## vitreous LaAlO3, reaction La-O + H2 → La-H + H-O of one molecule with one La-O bond, at one 2.22 Å bond picked for a low product, with the attacked La bonded to 6 O, and the leaving O to 3 La at angles of 118° and 127° to the bond, with the molecule beside it, before it reacts
r²SCAN+rVV10 results
remark: a learned potential made the glass
La–O distance for the scissile bond (attacked to departing atom): 2.22 Å
r(La_attacked–H_mol) for the molecule's attacking atom: 2.59 Å
r(attacking H···transferred H): 0.76 Å
distance d(O–H) between the leaving and transferred atoms: 2.65 Å